First-principles data

| compound | symmetry | system | method | vacuum work function [eV] |
|---|---|---|---|---|
| (110)-oriented CsCl-type GaCo surface | - | NM calculation | r²SCAN | 4.9 |
| (001)-oriented Pt6Si5 surface | P2_1/m | - | r²SCAN | 5.1 |
| CaPd4P3 | Pnma | (410) surface | r²SCAN | 4.6 |
| (2-1-11)-oriented GaMoGe surface | P3_212 | - | r²SCAN | 4.5 |